TiNb$_3$C$_2$Ge$_2$ (P3m1, #156)
functional: PBEsol
electrical resistivity at 300 K: 26.9 μΩ-cm

BaAgSeF (P4/nmm), +1% uniaxial strain along [100]
functional: r2SCAN
remark: without LO-TO splitting
maximum zone-center phonon frequency (no LO-TO splitting): 266 cm-1

Ti$_3$HfCN$_2$ (Imm2, #44)
functional: r2SCAN
formation enthalpy: -1.42 eV/atom

BiLaCa$_2$O$_6$ (C2/m, #12)
functional: r2SCAN
remark: without LO-TO splitting
maximum zone-center phonon frequency (no LO-TO splitting): 639 cm-1

TiTa$_4$N$_5$ (P$\bar{6}$m2, #187)
functional: r2SCAN+SOC
calculated E$_{gap}$: 0.00 eV

HfVInC (P-3m1)
functional: PBEsol+DMFT
largest persistent d-electron local moment in the paramagnet: 0.225 μB
max. d-shell μ$_{inst}$: 1.828 μB
mass enhancement factor: 1.185

NbFr$_2$SeCl$_5$ (I4mm, #107), +1.5% strain applied along the [001] axis
functional: HSE06
calculated E$_g$ (direct): 2.771 eV

Cl₆Cs₂GeZn (No. 225)
functional: r2SCAN
remark: doubtful: two programs disagree under PBEsol
V/N: 27.3 A^3/atom

In$_2$LiAsTe$_2$ (I$\bar{4}$m2, #119)
functional: BEEF-vdW
formation enthalpy: -0.50 eV/atom

ordered MgHf$_{0.5}$Zr$_{1.5}$In$_3$ (I4mm, #107)
functional: r2SCAN
wavenumber of the lowest-lying optical phonon at the Brillouin zone centre (negative if imaginary): 48.77 cm-1

ordered LiCl$_{0.5}$Br$_{0.5}$ (P$\bar{4}$m2, #115), pressurized to 2 GPa
functional: HSE06
calculated E$_{gap}$: 6.51 eV

HgAg$_2$GeTe$_4$ (I$\bar{4}$2m, #121)
functional: HISS
calculated E$_g$ (direct): 0.562 eV

PbSnTe2 (R3m)
functional: HSE06
V/N: 35.0 A^3/atom

Pb$_4$PBiO (I4mm, #107)
functional: LAK
remark: doubtful: it includes the strain energy of another functional's geometry
formation enthalpy: -0.23 eV/atom

ordered Sn$_{0.5}$Ge$_{0.5}$N (P6$_3$/mmc, #194)
functional: LDA
V/N: 13.1 A^3/atom

Ga$_3$Ru$_2$La (P6/mmm, #191)
functional: PBEsol
formation enthalpy: -0.42 eV/atom